MACE-MPA-0 (machine-learned potential) gives C6 Li2 N6 Ru1 Zn1 (Fm-3m) (remark: without LO-TO splitting) a top optical phonon of 2149 cm⁻¹.

LDA+U predicts that Cu2TeF6 (P-31m) has a volume of 12.9 Å³ per atom.

Stillinger-Weber (force field) gives Cd7 S2 Te5 (R3m) a volume of 31.2 Å³ per atom.

TM gives Pd6 Se3 Te1 (R3) a computed band gap of 0.00 eV.

GGA-PBEsol predicts that Ba4 Ge2 S7 Se1 (P1) (remark: without LO-TO splitting) has a top optical phonon of 396 cm⁻¹.

HSE predicts that La1 O6 Sb1 Sr2 (C2/m) has a computed smallest direct gap of 5.706 eV and a hole mass (harmonic mean over directions) of 1.405 m_e.

LDA (VWN) gives rhombohedral KNbO3 (R3m) a computed band gap of 2.28 eV.

PET-MAD-S 1.6+D3(BJ) (machine-learned potential) predicts that dialuminum tritelluride (Al2Te3) (P3m1) has a volume of 29.3 Å³ per atom.

vdW-DF gives pseudocubic Si3P4 (P-43m) (+0.75% biaxial strain in the (110) plane) an energy relative to the unstrained cell of 1.034 meV/atom and a mean in-plane stress, positive in tension of 1.124 GPa.

GGA-PBEsol predicts that Al3 Ir4 W1 (P4/mmm) has an elastic constant C33 of 281.9 GPa, an elastic constant C44 of 173.9 GPa, a Poisson's ratio (Hill average) of 0.293, a longitudinal speed of sound in a polycrystal of 5.280 km/s, a transverse speed of sound in a polycrystal of 2.859 km/s and an elastic Debye temperature of 397.1 K.

HSEsol+SOC gives Cu1 Hf2 N1 Zr1 (P4/mmm) a density of states within about 0.2 eV of the Fermi level of 0.315 states/eV per atom.

GGA-PBEsol gives At2 K1 Li1 Se6 (R3) an energy of formation of -0.25 eV per atom.

PET-MAD-S 1.6 (machine-learned potential) predicts that Ba1 Ge3 Sn1 Sr3 (Pmm2) has a lowest optical phonon at the zone centre (negative if imaginary) of 43.97 cm⁻¹.

PBEsol+U predicts that Hg1 S8 Zn7 (P3m1) has a hole mass (harmonic mean over directions) of 0.553 m_e.

HISS gives In3AlP3Bi (R3m) a computed smallest direct gap of 0.834 eV.

LDA gives Ga2 Ge1 S1 (R-3m) (keeping the Sc2GeS lattice) a lowest optical phonon at the zone centre (negative if imaginary) of 66.93 cm⁻¹.

r²SCAN predicts that I4 Li2 Mg1 (Cmmm) has an energy of formation of -1.45 eV per atom.

GGA-PBEsol gives Au1 Ru2 Sc3 (P4/mmm) a bulk modulus of 144 GPa.

PET-OMat-S (machine-learned potential) gives HfTa2MoO6 (R3) a lowest optical phonon at the zone centre (negative if imaginary) of 56.61 cm⁻¹.

GGA-PBEsol gives In1 Pt5 Si1 (P4/mmm) an energy of formation of -0.55 eV per atom.

PBEsol+D3(BJ) gives chalcopyrite AgGaS2 (I-42d) an energy of formation of -0.58 eV per atom. Experiment gives AgGaS2 (I-42d) a formation enthalpy of -302.8 kJ/mol, or -0.7846 eV/atom (298 K, EMF).

r²SCAN gives Ti3In (I4/mmm) a density of states within about 0.2 eV of the Fermi level of 0.799 states/eV per atom, a mean Fermi velocity of 2.712 10⁵ m/s, a Drude plasma energy (mean over directions) of 3.260 eV, a Drude plasma energy (in the basal plane) of 3.729 eV, a Drude plasma energy (along c) of 2.015 eV and a resistivity times mean free path, ρλ (mean over directions) of 14.87 10⁻¹⁶ Ω m².

r²SCAN predicts that Rh1 Sn1 V1 (F-43m) (keeping the TaRhSn lattice) has a mean distance to the nearest neighbour of 2.665 Å and a mean distance from the V site to its 4 nearest neighbours of 2.665 Å.

MACE-MPA-0+D3(BJ) (machine-learned potential) predicts that Au1 K4 P2 Rb1 (R-3m) has a bulk modulus of 24 GPa.